Simulation summary

AgInGeS4 (I-4) by HSE06 -> calculated minimum direct band gap 2.63 eV
Sc2TeS2 (Immm, orthorhombic), point defect Li_i by a hydrogen-like model (on r²SCAN+rVV10's band mass) (remark: a hydrogen-like estimate) -> depth of the donor charge transition level from the CBM 0.03 eV, min(ET − EV, EC − ET) for the deepest defect level 0.03 eV